Computed values

- monoclinic BrClH6Li8O6 [Pm]: DFT-PBEsol me* 0.54 m₀
- monoclinic Al4As3InSb2 [Cm]: DFT-PBEsol me* 0.08 m₀
- Ca4SiIBr3 [P-43m]: DFT (LDA) me* 0.15 m₀
- monoclinic GeO16Si6Sn [C2]: RPBE me* 1.18 m₀
- rhombohedral bismuth(III) iodide, 2D sheet, layer number N = 1: r²SCAN+D3(BJ) me* 0.44 m₀
- rhombohedral AlGaIn2O6 [R-3]: DFT-PBE me* 0.23 m₀
- monoclinic ordered Mg0.25Cd0.75O [Pm]: mBJ me* 0.34 m₀
- triclinic Cd6S5Se [P1]: DFT-PBEsol me* 0.10 m₀
- orthorhombic GeNa2S3 [Cmc21]: DFT (r2SCAN) (remark: doubtful) me* 1.05 m₀
- monoclinic ordered MoS0.5Se1.5 [Cm]: r²SCAN+rVV10 (remark: doubtful) me* 0.58 m₀
- monoclinic ordered In0.4Al0.6As [C2]: DFT-PBEsol me* 0.07 m₀
- trigonal GaInSeTe [P3m1], 2D sheet, number of layers: 3: PBE+D3(BJ) me* 0.15 m₀
- rhombohedral Sb2S3 (diantimony trisulfide) [R-3m]: PBE+D3(BJ) (remark: doubtful: the gap is so narrow that the bands may be inverted) me* 0.17 m₀
- InGaAlAs3 [Pm]: DFT-PBEsol me* 0.04 m₀
- Ge4SeS3 [R3m]: rev-vdW-DF2 me* 0.48 m₀
- orthorhombic GeS [Pnma]: DFT (LDA) me* 0.26 m₀